DFT results

Within DFT (PBEsol), Ti2Ge3O10 [Cm, #8] is found to have a heat of formation of -2.27 eV/atom.
Within r2SCAN meta-GGA, SrCaFe2O5 [Pmc2_1, #26] is found to have a heat of formation of -2.40 eV/atom.
Measurements on PdBr2 (P21/c) find a formation enthalpy of -103.4 kJ/mol (298 K). Within r2SCAN meta-GGA, PdBr2 [C2/m] is found to have a heat of formation of -0.40 eV/atom.
Rb3Zr2Cl9 [P63/mmc] was studied in r²SCAN+rVV10, where its heat of formation equals -2.26 eV/atom.
Within r²SCAN+rVV10, PdPtI4 [C2/c, #15] is found to have a heat of formation of -0.19 eV/atom.
Within r2SCAN meta-GGA, LiIrSiO4 [P4_122, #91] is found to have a heat of formation of -1.98 eV/atom.
Within rev-vdW-DF2, chlorine nitrate (NO3Cl) [P2_1, #4] is found to have a heat of formation of -0.19 eV/atom.
RhAsTe [P2_13, #198] was studied in r2SCAN meta-GGA, where its heat of formation equals -0.56 eV/atom.
MnMoBr5 [C2/m, #12] was studied in r²SCAN+U+rVV10, where its heat of formation equals -0.98 eV/atom.
Within r²SCAN+rVV10, NaSi2B12O5 [C2/m, #12] is found to have a heat of formation of -1.27 eV/atom.
Within r2SCAN meta-GGA, URh2B2C [I4/mmm, #139] is found to have a heat of formation of -0.56 eV/atom.
HfNbGaC [R3m, #160] was studied in r2SCAN meta-GGA, where its heat of formation equals -0.68 eV/atom.
Rb4Au5 [R-3m, #166] was studied in DFT (PBEsol), where its heat of formation equals -0.20 eV/atom.
Within r²SCAN+U, Fe4O5 [C2/m, #12] is found to have a heat of formation of -1.55 eV/atom.
CaRh3Ge2 [Imma] was studied in r2SCAN meta-GGA, where its heat of formation equals -0.77 eV/atom.
CaHg2I2 [P-3m1, #164] was studied in r²SCAN+rVV10, where its heat of formation equals -0.99 eV/atom.
Within r2SCAN meta-GGA, VN2H2 [P-3m1, #164] is found to have a heat of formation of -0.57 eV/atom.
Within DFT (PBE), μ-Nb6Co7 [R-3m] is found to have a heat of formation of -0.18 eV/atom.
Within r2SCAN meta-GGA, zirconium monotelluride (ZrTe) [P6_3/mmc, #194] is found to have a heat of formation of -0.98 eV/atom.
Within r²SCAN+U, K3Mn2F9 [R3m] is found to have a heat of formation of -2.88 eV/atom.
SrLaCr2O6 [P1, #1] was studied in r²SCAN+U, where its heat of formation equals -2.92 eV/atom.
ThSeBr2 [C2/m, #12] was studied in rev-vdW-DF2, where its heat of formation equals -1.75 eV/atom.
Within r2SCAN meta-GGA, Mn6BeB2H [Fmmm] is found to have a heat of formation of -0.15 eV/atom.
Cs3Zn4Sb5O18 [R32] was studied in r²SCAN+rVV10, where its heat of formation equals -1.70 eV/atom.
Within DFT (PBE), spinel mercury chromite is found to have a heat of formation of -1.47 eV/atom.
Within r2SCAN meta-GGA, YRhIr2B2 [Cmmm] is found to have a heat of formation of -0.77 eV/atom.
Within r²SCAN+rVV10, ThC7 [C2/m] is found to have a heat of formation of -0.08 eV/atom.
Within r2SCAN meta-GGA, LiRhSe2 [P3m1, #156] is found to have a heat of formation of -0.80 eV/atom.
wurtz-stannite Ag2MnSnS4 was studied in r2SCAN meta-GGA, where its heat of formation equals -0.53 eV/atom.
Within r²SCAN+rVV10, Na2Al2O(BO3)2 [P312, #149] is found to have a heat of formation of -2.80 eV/atom.
CdSc2Te4 [Fd-3m] was studied in r²SCAN+rVV10, where its heat of formation equals -1.17 eV/atom.
Rb2MgBe2S4 [C222, #21] was studied in DFT (PBE), where its heat of formation equals -1.19 eV/atom.